Calculated properties

## MgB2C2 in Pnnm, (001) facet, 5.5 Å thick layer
mBEEF results
calculated smallest direct gap: 1.641 eV

## ZrNbSn2S8 in Pm, Al replacing Sn (site 2 of 2), substitution level 1/8
DFT (r2SCAN) results
density of states within about 0.4 eV of the Fermi energy: 0.192 states/eV per atom

## FeGa in R-3m, Si substituting for Ga (site 1 of 3), 1 in 13
PBEsol+DMFT results
maximum long-time d-shell magnetic moment in the paramagnetic phase: 1.504 μ_B
largest unscreened (instantaneous) d-shell local moment: 2.178 μ_B

## Hf3Cu6Ga5 in C2/m, neutral vacancy on the Hf sublattice (12-fold site), simulation box of 28 atoms
optPBE-vdW results
density of states within about 0.4 eV of the Fermi energy: 0.452 states/eV per atom

## Y5TiN6 in C2/m, (010) facet, 15.1 Å thick layer
HISS+SOC results
density of states within about 0.2 eV of the Fermi energy: 0.201 states/eV per atom

## Hf2CrSi2 in P4/mbm
DFT (r2SCAN) results
volume per atom: 15.9 Å3/atom

## α-vanadium pentoxide, Ga replacing vanadium, substitution level 1/8
MS2 results
total spin moment per cell: 2 μ_B
maximum local spin moment: 1.301 μ_B

## ordered Cs0.2Rb0.8Br in Immm, (010) facet, 10.4 Å thick layer
hybrid DFT (HSE06) results
CBM depth below vacuum: 1.23 eV